First-principles data

SiO2/Si0.75Ge0.25(001) strained to Si, Si dangling bond (backed by two Si and one Ge, a model of the Pb1 centre) with added O near the interface, Si0.75Ge0.25 side of interface 1, d = 1.0 Å by hybrid DFT (HSE06) (remark: one site in one model; a lower structure may be missing; the passivant also bonds to other atoms; its rebonding leaves an atom further out short of a bond; its depth differs with its charge; this method missed its lab check) → transition level above valence band of Si0.75Ge0.25 (0/-1) 0.68 eV
interstitial Ge near the interface of HfO2/SiO2 on Si0.75Ge0.25(001) strained to Si, 1.4 Å into the amorphous SiO2 from interface 4, the lower (001) face of Si0.75Ge0.25 against SiO2, bonded to 3 O at charge +2, bonded to 1 H + 1 O + 2 Si at charge 0 by HISS (remark: one site in one model; one charge is only metastable; the defect moves or rebonds away from this site; not converged with the cell's size; the same calculation in HSE06 missed its lab check) → transition level above valence band of Si0.75Ge0.25 (+2/0) -0.91 eV